Calculations on Si nitride Si-N bond cleavage by HF2⁻ (SiF3-NHSiH3 cluster, aqueous phase) (1 further explicit water, etchant at 1 mol/L, associative path) with ωB97M-V/SMD//B3LYP-D4 (remark: this method missed its lab check; with so few waters the separated reactants lie too high, so the etchant seems too reactive) yield a relative Gibbs energy of the pre-reactive complex (25 °C, separated reactants as zero) of 19.9 kJ mol⁻¹, a free energy of intermediate 1 (adduct) at 25 °C with respect to the separated reactants of -26.7 kJ mol⁻¹, a TS2 free energy at 25 °C referenced to infinitely separated reactants (Si-O bond forming, 2 H transfers) of 7.9 kJ mol⁻¹, a relative Gibbs energy of the adduct INT2 (25 °C, separated reactants as zero) of -53.7 kJ mol⁻¹, a free energy at 25 °C of the third activated complex (cleavage of the Si-N bond) with the separated reactants taken as zero of -29.0 kJ mol⁻¹ and a ΔGPC relative to isolated reactants (T = 25 °C) of -66.7 kJ mol⁻¹. Calculations on Ge–O bond scission in Ge(OH)3-OGe(OH)3, a molecular model of GeO2, via acidic hydrolysis with H3O⁺ in water (6 additional explicit water molecules, 1 M etchant, associative mechanism) with PBE0-D3(BJ)/SMD//B3LYP-D4 (remark: this method missed its lab check; probably too high, as the hydronium must stay beside the bond) yield a relative Gibbs energy of the pre-reactive complex (25 °C, separated reactants as zero) of 10.1 kJ mol⁻¹, a first transition-state free energy referenced to the reactants at infinite separation (germanium–oxygen bond formation, 25 °C) of 40.8 kJ mol⁻¹, a free energy of intermediate 1 (adduct) at 25 °C with respect to the separated reactants of 30.1 kJ mol⁻¹, a Gibbs free energy of the second transition state (H transfer) relative to the separated reactants at 25 °C of 38.7 kJ mol⁻¹, a relative Gibbs energy of the adduct INT2 (25 °C, separated reactants as zero) of 37.9 kJ mol⁻¹ and a ΔG(separated reactants → H-transfer TS3) at 25 °C of 41.8 kJ mol⁻¹. With PBE0-D3(BJ)/SMD//B3LYP-D4, we obtain for the aqueous cleavage of the Ga-O bond of Ga(OH)2(H2O)-OSi(OH)3 (a cluster model of a silicate of Ga) by acid hydrolysis with H3O⁺ (3 further explicit waters, etchant at 1 mol/L, hydrolysis) (remark: this method missed its lab check; includes the metal's uptake of water; the metal may hold too few waters; forms with a further bridge, which can be much lower, were left out) a relative Gibbs energy of the pre-reactive complex (25 °C, separated reactants as zero) of -2.2 kJ mol⁻¹ and a ΔGPC relative to isolated reactants (T = 25 °C) of 2.3 kJ mol⁻¹. Calculations on the reaction of aqueous H2F3⁻ with the arsenic-doped oxide model cluster Si(OH)3-OAs(OH)2 that breaks the Si–O bond (3 additional explicit water molecules, 1 M etchant, associative mechanism) with LC-ωPBE-D3(BJ)/SMD//B3LYP-D4 (remark: this method missed its lab check) yield a relative Gibbs energy of the pre-reactive complex (25 °C, separated reactants as zero) of 5.3 kJ mol⁻¹, a first transition-state free energy with respect to infinitely separated reactants (silicon–fluorine bond formation and hydrogen transfer, 25 °C) of 55.8 kJ mol⁻¹, a free energy of intermediate 1 (adduct) at 25 °C with respect to the separated reactants of 35.7 kJ mol⁻¹, a Gibbs free energy of the second transition state (H transfer) relative to the separated reactants at 25 °C of 41.2 kJ mol⁻¹, a relative Gibbs energy of the adduct INT2 (25 °C, separated reactants as zero) of 27.6 kJ mol⁻¹ and a ΔGPC relative to isolated reactants (T = 25 °C) of 4.4 kJ mol⁻¹. With PBE0-D3(BJ)/SMD//B3LYP-D4, we obtain for hydrolysis of the Si–O bond in the SiO2 cluster model Si(OSiH3)(OH)2-OSiH3 by H2O in aqueous solution (neat H₂O, associative path, 6 added explicit H₂O) (remark: this method missed its lab check) a relative Gibbs energy of the pre-reactive complex (25 °C, separated reactants as zero) of 3.1 kJ mol⁻¹, a free energy of intermediate 1 (adduct) at 25 °C with respect to the separated reactants of 66.6 kJ mol⁻¹, a Gibbs free energy of the second transition state (H transfer) relative to the separated reactants at 25 °C of 73.4 kJ mol⁻¹, a relative Gibbs energy of the adduct INT2 (25 °C, separated reactants as zero) of 69.6 kJ mol⁻¹ and a ΔGPC relative to isolated reactants (T = 25 °C) of 17.1 kJ mol⁻¹. With r2SCAN-D4/SMD//B3LYP-D4, we obtain for Si–N bond cleavage in Si(CH2SiH3)(OH)2-NHSiH3 (SiCN cluster model) by two HF molecules in aqueous solution (associative reaction path, 1 M etchant as a preformed complex, 3 added explicit waters) (remark: this method missed its lab check) a relative Gibbs energy of the pre-reactive complex (25 °C, separated reactants as zero) of 14.2 kJ mol⁻¹, a first transition-state free energy referenced to the reactants at infinite separation (silicon–fluorine bond formation, 25 °C) of 38.4 kJ mol⁻¹, a Gibbs free energy of the intermediate (adduct) relative to the separated reactants at 25 °C of -4.7 kJ mol⁻¹, a ΔG‡(TS2) with respect to the separated reactants for Si–N bond scission at 25 °C of -1.9 kJ mol⁻¹ and a ΔGPC relative to isolated reactants (T = 25 °C) of -52.5 kJ mol⁻¹. Calculations on the aqueous cleavage of the Si-O bond of SiF-O at a bridgehead of the cage Si(OSiH2O)3SiH (a cluster model of SiO2) by HF with H3O⁺ (associative reaction path, 1 M etchant as a preformed complex, 3 added explicit waters) with r2SCAN-D4/SMD//B3LYP-D4 (remark: this method missed its lab check) yield a relative Gibbs energy of the pre-reactive complex (25 °C, separated reactants as zero) of 36.4 kJ mol⁻¹, a first transition-state free energy with respect to infinitely separated reactants (silicon–fluorine bond formation and hydrogen transfer, 25 °C) of 67.6 kJ mol⁻¹, a free energy of intermediate 1 (adduct) at 25 °C with respect to the separated reactants of 54.6 kJ mol⁻¹, a relative Gibbs energy of the adduct INT2 (25 °C, separated reactants as zero) of 51.3 kJ mol⁻¹ and a ΔGPC relative to isolated reactants (T = 25 °C) of 12.2 kJ mol⁻¹. With LC-ωPBE-D3(BJ)/SMD//B3LYP-D4, we obtain for the aqueous cleavage of the Al-As bond of AlCl2(H2O)-AsH2 (a cluster model of AlAs) by HCl (3 further explicit waters, etchant at 1 mol/L, its parts already together, a path on which the metal first binds the new group) (remark: this method missed its lab check; includes the metal's uptake of water; the metal may hold too few waters) a relative Gibbs energy of the pre-reactive complex (25 °C, separated reactants as zero) of 0.2 kJ mol⁻¹, a free energy of activation for step 1 (hydrogen transfer) relative to the separate reactants at 25 °C of 12.7 kJ mol⁻¹, a relative Gibbs free energy of INT1 vs. separated reactants (bond intact, no new non-water group on the metal, 25 °C) of -87.8 kJ mol⁻¹, a Gibbs energy of the Al–Cl bond-forming transition state (TS2) at 25 °C measured from the reactants at infinite separation of -40.4 kJ mol⁻¹, a G_rel of intermediate 2 after coordination of a new non-water ligand to the metal and before bond cleavage (25 °C, reference: separated reactants) of -71.9 kJ mol⁻¹ and a ΔGPC relative to isolated reactants (T = 25 °C) of -87.9 kJ mol⁻¹. With DLPNO-CCSD(T)/CBS//B3LYP-D4 plus ωB97M-V/SMD solvation, we obtain for the aqueous cleavage of the Ge-Si bond of Ge(SiH3)(OH)2-SiH3 (a cluster model of SiGe) by OH⁻ (1 further explicit water, etchant at 1 mol/L, associative path) (remark: this method missed its lab check; with so few waters the separated reactants lie too high, so the etchant seems too reactive) a relative Gibbs energy of the pre-reactive complex (25 °C, separated reactants as zero) of -14.4 kJ mol⁻¹, a first transition-state free energy with respect to infinitely separated reactants (germanium–oxygen bond formation and hydrogen transfer, 25 °C) of 18.0 kJ mol⁻¹, a free energy of intermediate 1 (adduct) at 25 °C with respect to the separated reactants of 11.5 kJ mol⁻¹, a ΔG‡(TS2) with respect to the separated reactants for Ge–Si bond scission at 25 °C of 56.7 kJ mol⁻¹, a Gibbs free energy of the second intermediate (bond cleaved, new group on the central atom) relative to the separated reactants at 25 °C of 46.4 kJ mol⁻¹ and a ΔG(separated reactants → H-transfer TS3) at 25 °C of 54.2 kJ mol⁻¹. With ωB97M-V/SMD//B3LYP-D4, we obtain for the aqueous cleavage of the Si-Ge bond of Si(SiH3)2(OH)-GeH3 (a cluster model of SiGe) by OH⁻ (3 further explicit waters, etchant at 1 mol/L, associative path) (remark: this method missed its lab check) a relative Gibbs energy of the pre-reactive complex (25 °C, separated reactants as zero) of -17.0 kJ mol⁻¹, a first transition-state free energy with respect to infinitely separated reactants (silicon–oxygen bond formation and hydrogen transfer, 25 °C) of 31.5 kJ mol⁻¹, a free energy of intermediate 1 (adduct) at 25 °C with respect to the separated reactants of -0.8 kJ mol⁻¹, a Gibbs free energy of the second intermediate (bond cleaved, new group on the central atom) relative to the separated reactants at 25 °C of -21.7 kJ mol⁻¹, a ΔG(separated reactants → H-transfer TS3) at 25 °C of -2.8 kJ mol⁻¹ and a ΔGPC relative to isolated reactants (T = 25 °C) of -82.4 kJ mol⁻¹. With ωB97M-V/C-PCM//B3LYP-D4, we obtain for the aqueous oxidation of the Si-Ge bond of Si(GeH3)3-GeH3 (a cluster model of SiGe) by H2SO5 (3 further explicit waters, etchant at 1 mol/L, its parts already together, one-step oxidation) (remark: this method missed its lab check) a relative Gibbs energy of the pre-reactive complex (25 °C, separated reactants as zero) of 37.5 kJ mol⁻¹ and a ΔGPC relative to isolated reactants (T = 25 °C) of -370.1 kJ mol⁻¹. Calculations on the aqueous etch step in which acetic acid breaks the Sn-O bond of the SnO2 model cluster Sn(OH)3-OSn(OH)3 (3 additional explicit water molecules, 1 M etchant, pathway in which the metal first binds the incoming group) with LC-ωPBE-D3(BJ)/SMD//B3LYP-D4 (remark: this method missed its lab check; includes the metal's uptake of water; the metal may hold too few waters; forms with a further bridge, which can be much lower, were left out) yield a relative Gibbs energy of the pre-reactive complex (25 °C, separated reactants as zero) of -78.9 kJ mol⁻¹, a first transition-state free energy referenced to the reactants at infinite separation (tin–oxygen bond formation, 25 °C) of -59.0 kJ mol⁻¹, a ΔG of the intermediate vs. separated reactants (bond intact, new ligand other than H2O on the metal, 25 °C) of -104.9 kJ mol⁻¹, a Gibbs free energy of TS2 (Sn–O bond cleavage with H transfer) relative to the separated reactants at 25 °C of -59.3 kJ mol⁻¹ and a ΔGPC relative to isolated reactants (T = 25 °C) of -89.8 kJ mol⁻¹. Calculations on Si–O bond cleavage in Si(OH)3-OSiH3 (a cluster model of SiO2) by H3PO4 in aqueous solution (2 additional explicit water molecules, 1 M etchant, associative mechanism) with ωB97M-V/SMD//B3LYP-D4 (remark: this method missed its lab check) yield a relative Gibbs energy of the pre-reactive complex (25 °C, separated reactants as zero) of 16.2 kJ mol⁻¹, a free energy of intermediate 1 (adduct) at 25 °C with respect to the separated reactants of 37.2 kJ mol⁻¹, a Gibbs free energy of the second transition state (H transfer) relative to the separated reactants at 25 °C of 64.4 kJ mol⁻¹, a free energy at 25 °C of the third activated complex (cleavage of the Si-O bond) with the separated reactants taken as zero of 59.0 kJ mol⁻¹ and a ΔGPC relative to isolated reactants (T = 25 °C) of 22.0 kJ mol⁻¹. Calculations on W–O bond cleavage in WO2(OH)-OWO2OH (a cluster model of WO3) by H3PO4 in aqueous solution (1 supplementary explicit water, [etchant] 1 mol/L, the new group coordinating to the metal as the first step) with ωB97M-V/SMD//B3LYP-D4 (remark: this method missed its lab check; includes the metal's uptake of water; the metal may hold too few waters; forms with a further bridge, which can be much lower, were left out) yield a relative Gibbs energy of the pre-reactive complex (25 °C, separated reactants as zero) of -10.1 kJ mol⁻¹, a first transition-state free energy referenced to the reactants at infinite separation (tungsten–oxygen bond formation, 25 °C) of -9.9 kJ mol⁻¹, a Gibbs free energy of the first intermediate (bond intact, new non-water ligand on the metal) relative to the separated reactants at 25 °C of -28.8 kJ mol⁻¹, a Gibbs energy of the W–O bond-forming transition state (TS2) at 25 °C measured from the reactants at infinite separation of -15.9 kJ mol⁻¹, a G_rel of intermediate 2 after coordination of a new non-water ligand to the metal and before bond cleavage (25 °C, reference: separated reactants) of -22.4 kJ mol⁻¹ and a free energy at 25 °C of the third activated complex (cleavage of the W-O bond) with the separated reactants taken as zero of 5.7 kJ mol⁻¹. With ωB97M-V/C-PCM//B3LYP-D4, we obtain for Si-C bond rupture in the Si(OH)3-C6H5 model cluster by acid hydrolysis with H3O⁺(aq), representing a pristine or plasma-processed low-k film (3 extra explicit H2O, [etchant] = 1 M, direct route, no adduct) (remark: this method missed its lab check; probably too high, as the hydronium must stay beside the bond) a relative Gibbs energy of the pre-reactive complex (25 °C, separated reactants as zero) of 26.0 kJ mol⁻¹, a free energy of activation for step 1 (hydrogen transfer) relative to the separate reactants at 25 °C of 127.0 kJ mol⁻¹, a Gibbs energy change on forming the intermediate (bond not yet broken) from the isolated reactants at 25 °C of 86.2 kJ mol⁻¹, a Gibbs energy of the second transition state relative to the separated reactants (Si-O forms and Si-C breaks, 25 °C) of 94.2 kJ/mol and a ΔGPC relative to isolated reactants (T = 25 °C) of -46.4 kJ mol⁻¹. With PBE0-D3(BJ)/SMD//B3LYP-D4, we obtain for the aqueous cleavage of the Si-O bond of Si(CH3)2(OH)-OH (a cluster model of a low-k organosilicate) by OH⁻ (3 additional explicit water molecules, 1 M etchant, associative mechanism) (remark: this method missed its lab check) a relative Gibbs energy of the pre-reactive complex (25 °C, separated reactants as zero) of 0.9 kJ mol⁻¹, a first transition-state free energy referenced to the reactants at infinite separation (silicon–oxygen bond formation, 25 °C) of 67.8 kJ mol⁻¹, a Gibbs free energy of the intermediate (adduct) relative to the separated reactants at 25 °C of 63.8 kJ mol⁻¹, a ΔG‡(TS2) with respect to the separated reactants for Si–O bond scission at 25 °C of 67.9 kJ mol⁻¹ and a ΔGPC relative to isolated reactants (T = 25 °C) of -2.3 kJ mol⁻¹. With ωB97M-V/C-PCM//B3LYP-D4, we obtain for the aqueous cleavage of the Si-O bond of Si(NH2)(OH)2-OSiH3 (a cluster model of silicon oxynitride) by H2PO4⁻ (3 further explicit waters, etchant at 1 mol/L, associative path) (remark: this method missed its lab check) a relative Gibbs energy of the pre-reactive complex (25 °C, separated reactants as zero) of 17.9 kJ mol⁻¹, a first transition-state free energy with respect to infinitely separated reactants (silicon–oxygen bond formation and hydrogen transfer, 25 °C) of 36.2 kJ mol⁻¹, a Gibbs free energy of the intermediate (adduct) relative to the separated reactants at 25 °C of -33.2 kJ mol⁻¹, a Gibbs free energy of TS2 (Si–O bond cleavage with H transfer) relative to the separated reactants at 25 °C of 44.7 kJ mol⁻¹ and a ΔGPC relative to isolated reactants (T = 25 °C) of 39.7 kJ mol⁻¹. Calculations on Ti–O scission in TiO2 by NH2OH(aq) (attacking atom: O, cluster model: Ti(OH)3-OTi(OH)3) (3 additional explicit water molecules, 1 M etchant, pathway in which the metal first binds the incoming group) with ωB97M-V/C-PCM//B3LYP-D4 (remark: this method missed its lab check; includes the metal's uptake of water; the metal may hold too few waters; forms with a further bridge, which can be much lower, were left out) yield a relative Gibbs energy of the pre-reactive complex (25 °C, separated reactants as zero) of 9.1 kJ mol⁻¹, a first transition-state free energy with respect to infinitely separated reactants (titanium–oxygen bond formation and hydrogen transfer, 25 °C) of 12.0 kJ mol⁻¹, a ΔG of the intermediate vs. separated reactants (bond intact, new ligand other than H2O on the metal, 25 °C) of -21.7 kJ mol⁻¹, a ΔG‡(TS2) with respect to the separated reactants for Ti–O bond scission at 25 °C of 31.1 kJ mol⁻¹ and a ΔGPC relative to isolated reactants (T = 25 °C) of 8.7 kJ mol⁻¹. Calculations on the aqueous cleavage of the Si-N bond of Si(NH2)F2-N(SiH3)2 (a cluster model of silicon nitride) by H3PO4 with H3O⁺ (3 further explicit waters, etchant at 1 mol/L, its parts already together, associative path) with r2SCAN-D4/SMD//B3LYP-D4 (remark: this method missed its lab check) yield a relative Gibbs energy of the pre-reactive complex (25 °C, separated reactants as zero) of 13.3 kJ mol⁻¹, a free energy of intermediate 1 (adduct) at 25 °C with respect to the separated reactants of -20.0 kJ mol⁻¹, a Gibbs energy of the Si–O bond-forming transition state (TS2) at 25 °C measured from the reactants at infinite separation of -12.5 kJ mol⁻¹, a relative Gibbs energy of the adduct INT2 (25 °C, separated reactants as zero) of -27.7 kJ mol⁻¹, a ΔG(separated reactants → H-transfer TS3) at 25 °C of -4.1 kJ mol⁻¹ and a Gibbs free energy of the third intermediate (adduct) relative to the separated reactants at 25 °C of -50.7 kJ mol⁻¹. With ωB97M-V/SMD//B3LYP-D4, we obtain for Ga–N bond cleavage in Ga(NH2)2(NH3)-NHGa(NH2)2(NH3) (a cluster model of GaN) by H3PO4 in aqueous solution (3 additional explicit water molecules, 1 M etchant, pathway in which the metal first binds the incoming group) (remark: this method missed its lab check; includes the metal's uptake of water; the metal may hold too few waters; forms with a further bridge, which can be much lower, were left out) a relative Gibbs energy of the pre-reactive complex (25 °C, separated reactants as zero) of -250.8 kJ mol⁻¹, a first transition-state free energy referenced to the reactants at infinite separation (gallium–oxygen bond formation, 25 °C) of -235.2 kJ mol⁻¹, a ΔG of the intermediate vs. separated reactants (bond intact, new ligand other than H2O on the metal, 25 °C) of -279.9 kJ mol⁻¹, a ΔG‡(TS2) with respect to the separated reactants for Ga–N bond scission at 25 °C of -237.9 kJ mol⁻¹ and a ΔGPC relative to isolated reactants (T = 25 °C) of -279.0 kJ mol⁻¹. With r2SCAN-D4/SMD//B3LYP-D4, we obtain for wet-chemical oxidation of the Si-H bond in SiH2(OH)-H with an aqueous H2O2 solution (3 additional explicit water molecules, 1 M etchant, stepwise oxidation) (remark: this method missed its lab check) a relative Gibbs energy of the pre-reactive complex (25 °C, separated reactants as zero) of 15.9 kJ mol⁻¹, a Gibbs free energy of the intermediate (adduct) relative to the separated reactants at 25 °C of 59.7 kJ mol⁻¹, a relative Gibbs energy of TS2 at 25 °C (forming H-O, breaking Si-H and O-O, transferring H, separated reactants = 0) of 70.3 kJ mol⁻¹ and a ΔGPC relative to isolated reactants (T = 25 °C) of -429.7 kJ mol⁻¹. Calculations on hydrolysis of the In–As bond in the InAs cluster model In(OH)2(H2O)-AsH2 by H2O in aqueous solution (in water alone, 1 additional explicit solvent water, hydrolytic cleavage) with LC-ωPBE-D3(BJ)/SMD//B3LYP-D4 (remark: this method missed its lab check; includes the metal's uptake of water; the metal may hold too few waters) yield a relative Gibbs energy of the pre-reactive complex (25 °C, separated reactants as zero) of 2.2 kJ mol⁻¹, a TS1 free energy relative to the separate reactants at 25 °C (3 H transfers) of 87.2 kJ mol⁻¹, a ΔG of INT relative to isolated reactants at 25 °C (bond uncleaved, no new non-water ligand on the metal) of 40.9 kJ mol⁻¹ and a ΔG‡(TS2) with respect to the separated reactants for In–As bond scission at 25 °C of 55.6 kJ mol⁻¹. Calculations on the aqueous cleavage of the Si-N bond of Si(SiH3)3-NHSiH3 (a cluster model of silicon-rich nitride) by HF with H3O⁺ (associative reaction path, 1 M etchant as a preformed complex, 3 added explicit waters) with LC-ωPBE-D3(BJ)/SMD//B3LYP-D4 (remark: this method missed its lab check) yield a relative Gibbs energy of the pre-reactive complex (25 °C, separated reactants as zero) of 10.5 kJ mol⁻¹, a Gibbs free energy of the first transition state (Si-F bond formation and 2 H transfers) relative to the separated reactants at 25 °C of 13.4 kJ mol⁻¹, a Gibbs free energy of the intermediate (adduct) relative to the separated reactants at 25 °C of -1.4 kJ mol⁻¹ and a ΔGPC relative to isolated reactants (T = 25 °C) of -35.6 kJ mol⁻¹. With ωB97M-V/C-PCM//B3LYP-D4, we obtain for the aqueous cleavage of the Si-N bond of Si(NH2)3-NH2 (a cluster model of silicon nitride) by F⁻ (2 further explicit waters, etchant at 1 mol/L, associative path) (remark: this method missed its lab check) a relative Gibbs energy of the pre-reactive complex (25 °C, separated reactants as zero) of 36.0 kJ mol⁻¹, a first transition-state free energy referenced to the reactants at infinite separation (silicon–fluorine bond formation, 25 °C) of 65.7 kJ mol⁻¹, a free energy of intermediate 1 (adduct) at 25 °C with respect to the separated reactants of 45.5 kJ mol⁻¹, a Gibbs free energy of the second transition state (H transfer) relative to the separated reactants at 25 °C of 50.5 kJ mol⁻¹, a relative Gibbs energy of the adduct INT2 (25 °C, separated reactants as zero) of 50.6 kJ mol⁻¹ and a free energy at 25 °C of the third activated complex (cleavage of the Si-N bond) with the separated reactants taken as zero of 69.6 kJ mol⁻¹. With r2SCAN-D4/SMD//B3LYP-D4, we obtain for the aqueous oxidation of the Si-Si bond of SiH(OSiH3)2-SiH3 (a cluster model of silicon's native oxide) by H2O2 with F⁻ (3 additional explicit water molecules, 1 M preassociated etchant, stepwise oxidation) (remark: this method missed its lab check) a relative Gibbs energy of the pre-reactive complex (25 °C, separated reactants as zero) of 31.0 kJ mol⁻¹, a first transition-state free energy with respect to infinitely separated reactants (silicon–oxygen bond formation and hydrogen transfer, 25 °C) of 40.3 kJ mol⁻¹, a Gibbs free energy of the intermediate (adduct) relative to the separated reactants at 25 °C of 30.6 kJ mol⁻¹, a G(TS2) − G(separated reactants) at 25 °C (TS2: Si–O formation, Si–Si and O–O cleavage) of 31.7 kJ mol⁻¹ and a ΔGPC relative to isolated reactants (T = 25 °C) of -503.0 kJ mol⁻¹. With r2SCAN-D4/SMD//B3LYP-D4, we obtain for the aqueous oxidation of the Si-Ge bond of Si(OH)3-GeH3 (a cluster model of SiGe) by H2O2 with NH3 (3 further explicit waters, etchant at 1 mol/L, its parts already together, multistep oxidation) (remark: this method missed its lab check) a relative Gibbs energy of the pre-reactive complex (25 °C, separated reactants as zero) of 10.9 kJ mol⁻¹, a first transition-state free energy referenced to the reactants at infinite separation (silicon–oxygen bond formation, 25 °C) of 42.8 kJ mol⁻¹, a Gibbs free energy of the intermediate (adduct) relative to the separated reactants at 25 °C of 27.2 kJ mol⁻¹, a Gibbs free energy change from the free reactants to the second transition state (Ge–O bond forms as the Si–Ge and O–O bonds break and hydrogen is transferred) at 25 °C of 15.6 kJ mol⁻¹ and a ΔGPC relative to isolated reactants (T = 25 °C) of -445.9 kJ mol⁻¹. Calculations on acidic hydrolytic cleavage of the Ge-Ge linkage in the Ge cluster model Ge(OH)3-GeH3 with aqueous H3O⁺ (3 additional explicit water molecules, 1 M etchant, associative mechanism) with PBE0-D3(BJ)/SMD//B3LYP-D4 (remark: this method missed its lab check; probably too high, as the hydronium must stay beside the bond) yield a relative Gibbs energy of the pre-reactive complex (25 °C, separated reactants as zero) of 13.6 kJ mol⁻¹, a first transition-state free energy with respect to infinitely separated reactants (germanium–oxygen bond formation and hydrogen transfer, 25 °C) of 42.8 kJ mol⁻¹, a free energy of intermediate 1 (adduct) at 25 °C with respect to the separated reactants of 46.5 kJ mol⁻¹, a TS2 free energy relative to the sum of the isolated reactants (Ge-Ge breaking, transfer of 2 H, T = 25 °C) of 201.0 kJ mol⁻¹, a Gibbs free energy of the second intermediate (bond cleaved, new group on the central atom) relative to the separated reactants at 25 °C of 197.8 kJ mol⁻¹ and a ΔGPC relative to isolated reactants (T = 25 °C) of 47.0 kJ mol⁻¹. Calculations on aqueous scission of the Si-Si bond in SiF-Si by OH⁻ together with N(CH3)4⁺ at the corner of a 10-atom silicon cage terminated with H, a cluster model of Si (111) (associative reaction path, 1 M etchant as a preformed complex, 3 added explicit waters) with PBE0-D3(BJ)/SMD//B3LYP-D4 (remark: this method missed its lab check) yield a relative Gibbs energy of the pre-reactive complex (25 °C, separated reactants as zero) of 23.9 kJ mol⁻¹, a first transition-state free energy referenced to the reactants at infinite separation (silicon–oxygen bond formation, 25 °C) of 44.3 kJ mol⁻¹, a Gibbs free energy of the intermediate (adduct) relative to the separated reactants at 25 °C of -17.7 kJ mol⁻¹, a Gibbs energy ΔG of the second TS (silicon–silicon bond cleavage and hydrogen transfer) relative to the separate reactants at 25 °C of 11.5 kJ mol⁻¹ and a ΔGPC relative to isolated reactants (T = 25 °C) of -73.3 kJ mol⁻¹. With ωB97M-V/C-PCM//B3LYP-D4, we obtain for rupture of the In-N linkage in the In(OH)2(H2O)-NHIn(OH)2(H2O) cluster (a model of InN) by H2O2 with its O-O bond intact, in water (3 additional explicit water molecules, 1 M etchant, pathway in which the metal first binds the incoming group) (remark: this method missed its lab check; includes the metal's uptake of water; the metal may hold too few waters; forms with a further bridge, which can be much lower, were left out) a relative Gibbs energy of the pre-reactive complex (25 °C, separated reactants as zero) of -58.2 kJ mol⁻¹, a first transition-state free energy with respect to infinitely separated reactants (indium–oxygen bond formation and hydrogen transfer, 25 °C) of -38.4 kJ mol⁻¹, a ΔG of the intermediate vs. separated reactants (bond intact, new ligand other than H2O on the metal, 25 °C) of -54.3 kJ mol⁻¹, a ΔG‡(TS2) with respect to the separated reactants for In–N bond scission at 25 °C of 1.1 kJ mol⁻¹ and a ΔGPC relative to isolated reactants (T = 25 °C) of -70.1 kJ mol⁻¹. Calculations on the cleavage of the Si–H bond in Si(SiH3)2(OH)-H (Si cluster model) by aqueous NH2O⁻ (3 additional explicit water molecules, 1 M etchant, associative mechanism) with LC-ωPBE-D3(BJ)/SMD//B3LYP-D4 (remark: this method missed its lab check) yield a relative Gibbs energy of the pre-reactive complex (25 °C, separated reactants as zero) of -15.4 kJ mol⁻¹, a first transition-state free energy with respect to infinitely separated reactants (silicon–oxygen bond formation and hydrogen transfer, 25 °C) of 14.7 kJ mol⁻¹, a Gibbs free energy of the intermediate (adduct) relative to the separated reactants at 25 °C of -8.0 kJ mol⁻¹, a Gibbs free energy of TS2 (Si–H cleavage and 2 H transfers) relative to the separated reactants at 25 °C of 40.8 kJ mol⁻¹ and a ΔGPC relative to isolated reactants (T = 25 °C) of -80.7 kJ mol⁻¹. With r2SCAN-D4/SMD//B3LYP-D4, we obtain for the aqueous cleavage of the Si-Si bond of SiH(OSiH3)(SiH3)-SiH3 (a cluster model of silicon's native oxide) by water (helped by NH3) (3 additional explicit water molecules, 1 M etchant, associative mechanism) (remark: this method missed its lab check) a relative Gibbs energy of the pre-reactive complex (25 °C, separated reactants as zero) of 32.7 kJ mol⁻¹, a first transition-state free energy with respect to infinitely separated reactants (silicon–oxygen bond formation and hydrogen transfer, 25 °C) of 36.4 kJ mol⁻¹, a free energy of intermediate 1 (adduct) at 25 °C with respect to the separated reactants of 38.7 kJ mol⁻¹, a free energy of the Si–Si cleavage transition state TS2 at 25 °C relative to the reactants at infinite separation of 50.7 kJ mol⁻¹, a Gibbs free energy of the second intermediate (bond cleaved, new group on the central atom) relative to the separated reactants at 25 °C of 38.8 kJ mol⁻¹ and a ΔG(separated reactants → H-transfer TS3) at 25 °C of 31.6 kJ mol⁻¹. With DLPNO-CCSD(T)/CBS//B3LYP-D4 plus ωB97M-V/SMD solvation, we obtain for the aqueous oxidation of the Si-Si bond of SiF3-SiH2PH2 (a cluster model of phosphorus-doped silicon) by H2O2 (3 additional explicit water molecules, 1 M etchant, stepwise oxidation) (remark: this method missed its lab check) a relative Gibbs energy of the pre-reactive complex (25 °C, separated reactants as zero) of 28.9 kJ mol⁻¹, a first transition-state free energy referenced to the reactants at infinite separation (silicon–oxygen bond formation, 25 °C) of 46.2 kJ mol⁻¹, a free energy of intermediate 1 (adduct) at 25 °C with respect to the separated reactants of 44.0 kJ mol⁻¹, a relative Gibbs energy of the adduct INT2 (25 °C, separated reactants as zero) of 48.8 kJ mol⁻¹, a Gibbs energy of the third transition state relative to the separated reactants (Si-O forming, Si-Si breaking, O-O breaking and H transfer, 25 °C) of 60.4 kJ mol⁻¹ and a ΔGPC relative to isolated reactants (T = 25 °C) of -516.6 kJ mol⁻¹.